Calculated properties

## DyLiRb₂Br₆ in Fm3̄m, #225
GW (G₀W₀@r²SCAN) results
remark: 4f levels left out
calculated band-gap energy: 6.9 eV

## Fr2RuO2F4 in C2/m
HSE06 results
calculated band-gap energy: 3.1 eV

## PdNbMnSe₄ in Cm, #8
HSE06 results
calculated band-gap energy: 0.0 eV

## Nb15In in Pm-3m
r²SCAN results
calculated band-gap energy: 0.0 eV